Calculated properties

LDA run on SrPd₂SiAs (space group I4mm) finished: formation energy = -0.8 eV per atom